DFT results

At the r²SCAN level, FeCo₄Ni₂Pd (No. 6) shows a mean interatomic distance between nickel and its 12 nearest neighbouring atoms of 2.532 Å. According to SCAN+rVV10, Fr₂NaInF₆ (No. 225) (remark: doubtful: it includes the strain energy of another functional's geometry) has a formation enthalpy of -3.01 eV per atom. According to r²SCAN, InGaCrAlO₆ (No. 146) has a m_e* of 0.37 m0. According to HSE06, a (110) slab of NaBaHgBi (No. 216) (5.7 Å film) has a γ_surf of 0.33 J/m2.